crystal	symmetry	functional	remark	bulk modulus [GPa]
Mn₂VO₄	C2/m	r²SCAN	not the ground state	155
Y₂VPO₈	I-4m2	PBEsol	-	141